DFT results

| Compound | Symmetry | Theory | Result |
|---|---|---|---|
| Te<sub>3</sub>Tm<sub>2</sub> | Fddd, no. 70 | DFT (r2SCAN) | E<sub>form</sub> -1.65 eV/atom |
| CaDy<sub>4</sub>O<sub>8</sub>Ra | Pmc2<sub>1</sub>, no. 26 | PBE0, of the electrons alone, at long wavelengths | n<sub>max</sub> − n<sub>min</sub> 0.036; refractive index n 1.948 |